DFT results

Ru2AlSi (space group P4/mmm, tetragonal) was studied in GGA-PBEsol (remark: doubtful: the cell and its end members may not have kept one structure), where its ΔE_mix vs. Pm-3m RuAl and Pm-3m RuSi equals -56.31 meV per atom.